DFT results

| compound | space group | case | theory | computed VBM–CBM gap [eV] | expt. |
|---|---|---|---|---|---|
| lithium niobite (112̄0) surface | R3m | thickness t = 5.8 Å | HSE06 hybrid DFT | 0.70 | - |
| Sc3Zn4Si2 | P-62m | - | DFT-LDA | 0.00 | - |
| ZrAuIn (112̄0) surface | P6₃/mmc | thickness t = 7.2 Å | HSE06 hybrid DFT | 0.00 | - |
| magnesium selenide | I4̄3m | - | HSE06 hybrid DFT | 3.69 | MgSe (zinc blende, F-43m): band gap 4.05 eV (300 K) |